Simulation summary

r2SCANh run on Ga₄PN₃ (P4̄3m), at 15 GPa finished: computed smallest direct gap = 0.731 eV